Simulation summary

gaseous As(SMe)3, name: tris(methanethiolato)arsine by ωB97X-D3(BJ) => Hirshfeld charge on the As atom 0.17 e, least positive Hirshfeld charge on one methanethiolato ligand -0.09 e, most positive Hirshfeld charge on one methanethiolato ligand -0.04 e